Calculated properties

Formula & Space group & System & Method & Remark & Result \\
\hline
orthorhombic Mg₂HgZn₂Te₅ (100) surface & Imm2 & thickness t = 6.7 Å & SOGGA & - & E_vac − E_CBM 3.56 eV \\
trigonal Y₂RhZn₆ (112̄0) surface & P3̄m1 & thickness t = 11.1 Å & SG4 & - & electronic density of states near the Fermi level (within about 0.2 eV) 0.625 states/eV per atom \\
trigonal Ru₃RhPt₂ (112̄0) surface & P3m1 & thickness t = 4.1 Å & DFT (PBEsol) & doubtful & electronic density of states near the Fermi level (within about 0.2 eV) 1.669 states/eV per atom \\
orthorhombic Pt₂CuAl₆ & Immm & neutral aluminum antisite on the copper site, supercell size: 36 atoms & r2SCAN meta-GGA & - & average outward displacement of the defect's nearest neighbors 0.121 Å; maximum host-atom displacement Δr_max 0.122 Å \\
monoclinic La₃Ga₂Ge₄ (110) surface & C2/m & thickness t = 12.0 Å & r2SCAN meta-GGA & - & surface energy γ 0.76 J/m^2 \\
tetragonal ZrTiPdIn (110) surface & P4mm & thickness t = 8.5 Å & PET-MAD-S 1.6 (machine-learned potential) & - & surface energy γ 1.43 J/m^2 \\
monoclinic In₃PAsSb & Pm & - & DFT (PBEsol) & - & G_Hill 24.85 GPa; Young's modulus (Voigt–Reuss–Hill average) 64.49 GPa; polycrystalline Poisson's ratio ν (Hill average) 0.297; Vickers hardness predicted by an empirical model 3.753 GPa \\
SrPo & Fm-3m & - & DFT (PBEsol) & - & ε∞ (isotropic average) 7.214; long-wavelength refractive index n∞ averaged over polarisation directions 2.686; signed birefringence (nε − nω) 0.000 \\
trigonal Sc₂CF₂ & P3̄m1 & - & PET-MAD-S 1.6+D3(BJ) (machine-learned potential) & without LO-TO splitting & highest optical phonon frequency at Γ 679 cm-1 \\
hexagonal GeSi₂C₂Sn & P6₃mc & substitutional arsenic on the tin site, site fraction 1/8 & r2SCAN+SOC & - & substitution energy 1.48 eV \\
hexagonal Sr₃Ca₃As₄P₂ & P6̄2m & substitutional tin on the phosphorus site, site fraction 1/6 & HSE06 hybrid DFT & doubtful & net μ_spin per cell 1 μ_B \\
tetragonal RuPtNiAl₃ (110) surface & P4mm & thickness t = 4.3 Å & r2SCAN+rVV10 & doubtful: it includes the strain energy of another functional's geometry & surface energy γ 2.14 J/m^2 \\
stannite Cu₂HgSnS₄ & - & substitutional palladium on the copper site, site fraction 1/10 & SG4 & - & calculated HOMO-LUMO gap 0.000 eV \\
Sb2SeTe2 & Pnma & neutral Se interstitial, 40-atom cell, from the pure elements & PBEsol+D3(BJ) & doubtful: it includes the strain energy of another functional's geometry & E_f 0.11 eV \\
monoclinic Ti₃VGeSi₇ & P2 & - & r2SCAN meta-GGA & - & a-axis length 4.756 Å; b 8.207 Å; unit cell dimension c 4.863 Å \\
infinite-layer CaCuO₂ & - & substitutional germanium on the copper site, site fraction 1/8 & HSE06 hybrid DFT & - & electronic density of states near the Fermi level (within about 0.4 eV) 0.103 states/eV per atom \\